Simulation summary

hexagonal NbCeGe3 (#194)
functional: r2SCAN meta-GGA
N_5d(EF) of Ce in states/(eV·Ce atom): 0.21
N_4f(EF) of Ce in states/(eV·Ce atom): 0.76
N_4d(EF) of Nb in states/(eV·Nb atom): 0.80
N_4s(EF) of Ge in states/(eV·Ge atom): 0.015
N_4p(EF) of Ge in states/(eV·Ge atom): 0.15

BiGaAsO6 (P-31c)
functional: r2SCAN meta-GGA
real dielectric function ε1(633 nm): 3.5
ε″(633 nm): 3.0